{"formula": "diamond cubic Si", "sg": "Fd-3m", "case": "Mg on Si's site, charge -1, spin 1/2, about C3v symmetry, nucleus: Si with 4 Si at 2.34 to 2.36 Å, 6.17 Å from the atom with the most spin, mean of 3 alike", "xc": "HSE06", "remark": "the isotropic part lacks core polarization", "isotropic HFCC of ²⁹Si [MHz]": -5.40, "axial spin-dipolar term b of the ²⁹Si A-tensor (A∥ = a_iso + 2b) [MHz]": -2.41}
{"formula": "alpha-alumina", "case": "pair made of an aluminum vacancy defect and a carbon dopant on an aluminum site, charge +1, spin 3/2, about C1 symmetry, nucleus: O with 4 Al at 1.86 to 2.04 Å, 6.26 Å from the atom with the most spin", "xc": "HSE06", "remark": "a state with opposed spins is lower; the ground state is unsure", "¹⁷O isotropic hyperfine coupling constant [MHz]": -9.44, "uniaxial hyperfine constant b of the oxygen-17 nucleus (A∥ = a + 2b) [MHz]": -7.97, "¹⁷O nuclear quadrupole coupling e²Qq/h [MHz]": 3.23, "electric field gradient asymmetry parameter": 0.64, "spin-up minus spin-down electron count in the atom's Voronoi cell [electrons]": 0.136, "PAW-sphere s spin population of the atom [electrons]": 0.005}